DFT results

triclinic HfClF$_3$ in P$\bar{1}$
functional: r²SCAN, of the electrons alone, at long wavelengths
linear birefringence: 0.137
refractive index: 1.624

CuAgLu2Te4 in P3m1
functional: r²SCAN, of the electrons alone, at long wavelengths
linear birefringence: 0.075
refractive index: 3.098